First-principles data

* Sc₄Nb₄SnGe₃ (I4mm): AM05 (remark: doubtful: it includes the strain energy of another functional's geometry) enthalpy of formation -0.61 eV/atom
* Ba₂LiAuO₄ (P4/mmm): SCAN+rVV10 (remark: doubtful: it includes the strain energy of another functional's geometry) enthalpy of formation -2.14 eV/atom
* BiTaO₄ (I4₁/a): r2SCAN+D3(BJ)-ATM enthalpy of formation -2.38 eV/atom
* Hf₃Ti₃MoW₂Cu₃ (Imm2): DFT (PBEsol) enthalpy of formation -0.03 eV/atom
* SrAg₂S₂ (P3̄m1): RPA@r2SCAN enthalpy of formation -1.11 eV/atom
* Sc₄GaPS₂ (P2/m): r2SCAN+SOC enthalpy of formation -1.65 eV/atom
* Cd4MnSe2Te3 (Imm2): r2SCAN+rVV10 (remark: not the ground state) enthalpy of formation -0.59 eV/atom
* CaNi2As2 (P-3m1): hybrid DFT (HSE06) enthalpy of formation -0.61 eV/atom
* Na2LiAu3C6 (R32): PET-OMat-S+D3(BJ) (machine-learned potential) enthalpy of formation 0.29 eV/atom
* Rb₂SCl₆ (Fm3̄m): PET-MAD-S 1.6 (machine-learned potential) enthalpy of formation -1.23 eV/atom
* CaMgCu (P4/nmm): DFT (PBEsol) enthalpy of formation -0.07 eV/atom
* Ru₂B (Pnnm): RPA@r2SCAN enthalpy of formation 0.05 eV/atom